First-principles data

a shorted capacitor of polar (Pca21) Hf0.5Zr0.5O2 (111) between Pt(111) electrodes, 6 cation planes thick, ordered alloy, fcc Pt strained to fit the film, abrupt single-domain model, polarization counted from cubic fluorite, with W in place of all the outermost cations and 1 O added for each outermost cation at its top interface, polarized toward the top interface / TASK on r2SCAN+rVV10 geometries (remark: not checked against measurements; an electrode reconstructed; the film became distorted at an interface) / normal component of the electric field within the film (negative if directed against the polarisation) -3.6 MV/cm
ferroelectric Pca2_1 Hf0.5Zr0.5O2(001) film sandwiched between Mo(110) electrodes under short-circuit conditions, 8 cation planes thick, ordered alloy, bcc Mo strained to fit the film, abrupt single-domain model, polarization counted from cubic fluorite, with Nb in place of the metal of the electrode's first plane at its top interface, polarized toward the top interface / LDA on r2SCAN+rVV10 geometries (remark: not checked against measurements) / normal component of the electric field within the film (negative if directed against the polarisation) -1.8 MV/cm
ferroelectric Pca2_1 Hf0.5Zr0.5O2(001) film sandwiched between Ir(111) electrodes under short-circuit conditions, 8 cation planes thick, ordered alloy, fcc Ir strained to fit the film, abrupt single-domain model, polarization counted from cubic fluorite / RPBE on r2SCAN+rVV10 geometries (remark: not checked against measurements; the electrode is strained by up to 6.7%) / normal component of the electric field within the film (negative if directed against the polarisation) 2.6 MV/cm
a shorted capacitor of monoclinic (P21/c) HfO2 (001) between RuAl(110) electrodes, 8 cation planes thick, clamped to the polar phase's lattice, twofold axis a along the polar phase's long axis, CsCl-type RuAl strained to fit the film, abrupt single-domain model / r2SCAN+rVV10 (remark: not checked against measurements) / electric field across the film thickness (magnitude) 0.3 MV/cm